Calculated properties

| Formula | System | Method | Remark | Infrared intensity (per cell, summed over both in-plane directions) [km/mol] |
|---|---|---|---|---|
| AlN(101̄0) with 1 ML NH₂ atop surface Al and 1 ML H atop surface N (one per site) | band of the rock of NH2 bonded to Hf (2 modes per cell) at the reacting site after the step N-H* + N-Hf(NH2)3* → (N)2Hf(NH2)2* + NH3 (earlier: HfCl4 binds at N-H and loses Cl as HCl, then NH3 replaces the grafted group's Cl with NH2, releasing HCl (three times)), A_cell = 0.9 nm² | DFT-PBEsol | not checked against measurements; the product may have lower forms; less sure, as it couples to atoms that were held; rough, from few k-points | 410 |